Calculated properties

ordered Hf0.8Zr0.2S1.8Te0.2 [P3m1], neutral S vacancy (VS) (site 5 of 9), 45-site supercell by r2SCAN+D3(BJ) → mean outward NN displacement Δr around the defect 0.345 Å, largest displacement of a host atom 0.363 Å
Ca6RhPt [P-31c], neutral Rh vacancy, 32-atom cell by DFT-r2SCAN → mean outward NN displacement Δr around the defect 0.060 Å, largest displacement of a host atom 0.062 Å